formation of SiBr3 and SiBrCl3 from SiBr4 and SiCl3 via gas-phase abstraction by ωB97X-D3(BJ) → activation entropy at 298 K and 1 bar (from separated reactants, doublet path) -146.4 J/(mol K), zero-point contribution to the activation enthalpy (from separated reactants, doublet path) -0.3 kJ/mol
gas-phase dissociation Si(nBu)Cl2 → SiCl2 + nBu by B2GP-PLYP-D3(BJ)//ωB97X-D3(BJ) (remark: not checked against measurements) → bond dissociation energy at 0 K 1.96 eV
electron-induced cleavage of a free SiF3(OH) molecule into neutral SiF3, the OH⁺ fragment ion and 2 outgoing electrons by B2GP-PLYP-D3(BJ)//ωB97X-D3(BJ) (remark: not checked against measurements) → thermochemical threshold energy at 0 K 18.81 eV
beta-Si3N4 (space group P63/m), P(Si)–C(Si) pair, most stable geometry for each charge state by HSE06 (remark: the supercell may bias an open shell's anisotropy; its two charges lie on unlike sites or axes; a charge isn't stable at this strain; not checked against measurements) → transition level above the valence band top at +2% biaxial strain in the (001) plane (+1/0) 3.674 eV
a-SiO2 functionalized with OH at 4.1 groups/nm², C atom (in a molecule with no bond to the surface; bonded to 2 H, C and Si) of intact adsorbed Si(nPr)(OMe)3, at a coverage of 0.69/nm² by PBEsol ΔSCF on r2SCAN+rVV10 geometries (remark: its lab check passed, but had no case like this; one small patch, and a learned potential made the glass; the surface is metastable, as it has a lower form) → core-level C 1s binding energy (from the vacuum level of the adsorbate-free surface, calibrated to one measured line) 289.57 eV
SiH2(CH3)2 adsorbed on Ni(111) by rev-vdW-DF2 (remark: some starts fell apart, so it may be short-lived) → C-Si bond length within the adsorbate 1.88 Å, Si-H bond length within the adsorbate 1.50 Å
the reaction Mo(CO)* → Mo* + CO* on Si-terminated tetragonal MoSi2(112) by rev-vdW-DF2 → Mo-C distance in the transition state (breaking bond) 2.63 Å, magnitude of the transition state's imaginary frequency (rigid slab) 28 cm-1, net Bader charge on the adsorbate in the transition state -0.43 e, zero-point correction to the forward barrier -0.02 eV
H2O on the clean TiO2-terminated tetragonal SrTiO3(001) surface, 0.83 intact molecules per nm² by rev-vdW-DF2//r2SCAN+rVV10 (remark: the real surface's reconstruction is left out) → adsorption energy (negative if bound) -0.86 eV
wurtzite AlN (space group P63mc), B on Al's site next to O on N's site, charge +1 by r2SCAN (remark: such values missed their lab check, which had only other elements) → initial-state Al 2p binding-energy shift from the perfect crystal (mean over 3 atoms 2.5 Å from the defect's centre) 0.66 eV, initial-state Al 2p binding-energy shift from the perfect crystal (one atom 2.8 Å from the defect's centre) 0.82 eV, initial-state Al 2p binding-energy shift from the perfect crystal (mean over 2 atoms 3.1 Å from the defect's centre) 0.73 eV, initial-state Al 2p binding-energy shift from the perfect crystal (mean over 2 atoms 3.6 Å from the defect's centre) 0.56 eV, initial-state Al 2p binding-energy shift from the perfect crystal (one atom 3.8 Å from the defect's centre) 0.60 eV, initial-state Al 2p binding-energy shift from the perfect crystal (one atom 3.9 Å from the defect's centre) 0.62 eV
Hf(NMe2)4 adsorbed on Mo(110), with half a layer of O in threefold hollows (2×1), coverage 0.89 per nm², reacted: split into HfC6H18N3 (on Mo and O) and C2H6N (on Mo), 1 Hf-N bond opened by vdW-DF2 (remark: not checked against measurements; other products may be lower) → reactive adsorption energy from the gas (negative if exothermic) -2.51 eV
NH adsorbed on Rh(111) precovered with 7.9 NH per nm², 1.01 nm² cell by RPBE//rev-vdW-DF2 (remark: the same calculation in rev-vdW-DF2 missed its lab check on clean surfaces) → formation energy (against NH3(g) and H2(g)) 1.93 eV, change in adsorption energy from the clean surface (positive if weaker) 1.66 eV
bare Ru(0001) slab, C atom (in C8H20N2Si; bonded to 3 H and C; C-C 1.53 Å; one of 3 alike) of reacted SiH2(NHtBu)2 (split into C8H21N2Si (on Ru) and H (on Ru)), at a coverage of 0.63/nm² by r2SCAN ΔSCF on r2SCAN+rVV10 geometries (remark: its lab check passed, but had no case like this; other products may be lower; a charge-transfer final state, so the main line may lie higher) → core-level C 1s binding energy (from the Fermi level, calibrated to one measured line) 284.69 eV
a free-standing (100) film of 2 cation layers cut from α-PbO2-type (Pbcn) TiO2, indexed on a 4.5 × 5.5 × 4.9 Å cell, bare by HSE06 on r2SCAN+rVV10 geometries (remark: not checked against measurements; these methods wrongly put other TiO2 phases below rutile) → energy of the crystal that it was cut from relative to the bulk rutile (P42/mnm) phase -6.7 meV per cation
amorphous InGaZnO4 quenched at 270 K/ps, In atom (bonded to 6 O; 3.52 Å from the defect) at an O vacancy (charge 0; the missing O was bonded to 1 In and 2 Ga; nearest metals Ga at 1.7 Å, In at 2.0 Å, Ga at 2.1 Å, Ga at 3.0 Å and Zn at 3.3 Å) by r2SCAN (remark: not checked against measurements; a learned potential made the glass; with the core hole its sign may differ) → initial-state In 1s binding-energy shift (relative to its element's mean in the defect-free film) -0.53 eV, initial-state In 1s binding-energy shift (relative to the same atom without the defect) -0.06 eV
cubic CoSi2 (space group Fm-3m), cubic fluorite phase, [221] tensile loading, zero lateral and shear stresses by RPBE → true tensile stress (at 1% tensile strain) 2.01 GPa, true tensile stress (at 2.5% tensile strain) 4.95 GPa, true tensile stress (at 5% tensile strain) 9.14 GPa, true tensile stress (at 6.2% tensile strain) 10.4 GPa, true tensile stress (at 6.9% tensile strain) 10.8 GPa, true tensile stress (at 7.5% tensile strain) 10.9 GPa
MoO2Cl2(ads) on Mo5Si3(110) with Si termination by r2SCAN+rVV10//rev-vdW-DF2 (remark: the same calculation in rev-vdW-DF2 missed its lab check) → adsorption energy (negative if bound) -3.02 eV, formation energy (against Mo(s), HCl(g), H2O(g) and H2(g)) -3.34 eV